First-principles data

monoclinic CoCaTeO5 (C2/c) by r2SCAN+U and HSE06 → frequency ω of the strongest infrared-active mode 266 1/cm, intensity of the strongest IR band 909 km/mol, summed IR intensity ΣI_IR 5359 km/mol, highest polar LO phonon frequency 796 1/cm
hexagonal rubidium trichloromanganate (P63/mmc) by r2SCAN+U+rVV10 (remark: has imaginary modes; without LO-TO splitting) → maximum zone-center phonon frequency (no LO-TO splitting) 313 1/cm
trigonal potassium nickel(IV) periodate (P312), p-type carriers by r2SCAN + spin-orbit coupling (remark: The holes are so heavy that they may hop rather than move in bands, which the calculation assumes) → maximum PF/τ at 300 K 8.9 ×10¹⁰ W/(m K² s), maximum PF/τ at 600 K 11 ×10¹⁰ W/(m K² s), maximum PF/τ at 900 K 11 ×10¹⁰ W/(m K² s)
InGa7N8 (Cm) by DFT (r2SCAN) → stiffness coefficient c46 0.8 GPa
monoclinic InHgCuTe3 (Cm), p-type carriers by HSE06 + spin-orbit coupling → Seebeck coefficient (1e+18 cm⁻³ doping, 600 K) 344 μV K⁻¹, Seebeck coefficient (1e+19 cm⁻³ doping, 600 K) 318 μV K⁻¹, Seebeck coefficient (1e+20 cm⁻³ doping, 600 K) 156 μV K⁻¹, Seebeck coefficient (1e+21 cm⁻³ doping, 600 K) 58 μV K⁻¹
tetragonal SnAlAgTe4 (I-4), for T = 300 K by r2SCAN+rVV10 → lattice heat conductivity 2.2 W/(m K), isotope-pure lattice thermal conductivity (LTC) 2.2 W/(m K), κL at 100 nm grain size 1.3 W/(m K), lattice heat diffusivity 1.8 mm²/s, heat capacity at constant volume (Cv) 1.20 MJ/(m³ K), anharmonic phonon line width in % of frequency (heat-capacity-weighted average) 1.6
cubic RhMnTiGe (F-43m) by DFT (r2SCAN) → 1D u_rms(Ti) at 0 K 0.039 Å, 1D u_rms(Mn) at 0 K 0.037 Å, 1D u_rms(Rh) at 0 K 0.032 Å, 1D u_rms(Ge) at 0 K 0.036 Å
hexagonal delafossite silver iron oxide by r2SCAN+U → E_form -1.17 eV/atom
trigonal MnTlAs3S6 (P31c), for T = 300 K by DFT (r2SCAN) → median mean free path of heat-carrying phonons 5.5 nm, median vg (heat carriers) 1.5 km/s, median heat-carrier lifetime 3.0 ps
trigonal Mg2SrSb2 (P-3m1), for T = 300 K by r2SCAN+rVV10 → median mean free path of heat-carrying phonons 46 nm, median vg (heat carriers) 2.0 km/s, median heat-carrier lifetime 22 ps
tetragonal SnZrO4 (I-4m2), for T = 300 K by DFT (r2SCAN) → lattice heat conductivity 19 W/(m K), isotope-pure lattice thermal conductivity (LTC) 20 W/(m K), κL at 100 nm grain size 12 W/(m K), lattice heat diffusivity 8.7 mm²/s, heat capacity at constant volume (Cv) 2.23 MJ/(m³ K), anharmonic phonon line width in % of frequency (heat-capacity-weighted average) 1.2
Na6MnSe4 (P63mc) by r2SCAN+rVV10 → average on-site force constant of Na 34 N/m, average on-site force constant of Mn 114 N/m, average on-site force constant of Se 77 N/m
rhombohedral CaSrNF (R3m) by DFT (r2SCAN) (remark: signs depend on the cell's orientation) → electronic term of the EO tensor element r51 -1.72 pm/V, electronic term of the EO tensor element r22 1.39 pm/V, electronic term of the EO tensor element r13 -1.42 pm/V, electronic term of the EO tensor element r33 0.47 pm/V
trigonal Nb10Si6C (P-31m) by DFT (r2SCAN) → temperature derivative of thermal pressure in the a direction at 300 K 3.5 MPa/K, b-axis thermal pressure coefficient at 300 K 3.5 MPa/K, temperature derivative of thermal pressure in the c direction at 300 K 4.6 MPa/K
trigonal Mg5CaSb4 (P-3m1) by r2SCAN and r2SCAN+rVV10 → optical dielectric constant 9.96, ionic contribution to the dielectric constant 9.93, refractive index n 3.16, birefringence 0.111, sub-bandgap reflectance 0.269, electronic contribution to the polarizability 48.3 Å³ per formula unit
3R-copper indium oxide, electron carriers by PBEsol on HSE06 bands → m*_DOS (all valleys, 300 K) 0.46 m_e, effective DOS at 300 K 0.79 ×10¹⁹ per cm³, modelled thermopower at 300 K for a carrier density of 1 × 10¹⁸ cm⁻³ -340 μV K⁻¹, PF_max (model, 300 K) 6.4 μW/(cm K²), optical dielectric constant 4.80, static relative permittivity 8.2